Compound & measured & Method & Result \\
\hline
cubic ZnSe (110)/cubic CdTe (110) stack & the interface of ZnSe with CdTe: valence band offset 0.2 eV (in size, (100) face, ZnSe on CdTe(100), photoemission), conduction band offset 0.96 eV (in size, (100) face, ZnSe on CdTe(100), photoemission) & r2SCAN+rVV10 with HSE06 band edges & band offset VBM(ZnSe) − VBM(CdTe) -0.47 eV; band offset CBM(ZnSe) − CBM(CdTe) 0.58 eV \\
Mo2C/InGaP2 (001) Schottky junction & - & r2SCAN & interface energy 1.41 J/m^2 \\